Calculated properties

Q: What does transition-state theory on optB88-vdW//r2SCAN+rVV10 (no better than guessing on published processes) give for the initial uptake of dichlorobis(cyclopentadienyl)hafnium after the inhibitor acetylacetone (enol) (100 Pa; a full layer wherever it stays) on bare Ru(0001) vs. a-HfO2 (6.7 OH/nm²) (precursor pressure at the surface 10 Pa) (remark: r2SCAN+rVV10 missed its lab check on sticking probabilities; first steps on ideal surfaces, not a film's selectivity; one patch of a glass that a learned potential made; the limits are for a further step that takes 1 s or no time; this approach missed its lab check on selectivity; uptake on HfO2 is rough; uptake on Ru(0001) is rough)?
A: The lower limit of log_10[R_uptake(Ru(0001))/R_uptake(HfO2)] at 150 °C is 14.3, the lower limit of log_10[R_uptake(Ru(0001))/R_uptake(HfO2)] at 250 °C is 10.7, the lower limit of log_10[R_uptake(Ru(0001))/R_uptake(HfO2)] at 350 °C is 6.8, the upper limit of log10(R_Ru(0001)/R_HfO2) for uptake at 150 °C is 17.0, the upper limit of log10(R_Ru(0001)/R_HfO2) for uptake at 250 °C is 13.4 and the upper limit of log10(R_Ru(0001)/R_HfO2) for uptake at 350 °C is 12.4.